r2SCAN with HSE06 band edges gives Se vacancy in Cu2In2Se3S in C2 (site 4c at 0.25 0.24 0.22, in the growth that favours it most) a formation energy with the Fermi level at midgap of 1.23 eV. r2SCAN with HSE06 band edges gives an oxygen vacancy in BaPdS2O8 in C2/m (lattice site 8j, frac. coords. 0.0 0.26 0.31, grown under conditions where the defect forms most readily) (remark: further charges may be stable) a formation energy with the Fermi level at midgap of 1.05 eV. r2SCAN with HSE06 band edges predicts that a lithium-for-cadmium substitution in CdMgSi2P4 in I-4 (under the most favorable growth conditions for the defect) (remark: further charges may be stable) has a formation energy with the Fermi level at midgap of 0.44 eV. r2SCAN+rVV10 with HSE06 band edges gives a tin antisite on the antimony site in chalcopyrite SnMgSb2 (under the most favorable growth conditions for the defect) a formation energy with the Fermi level at midgap of 0.93 eV.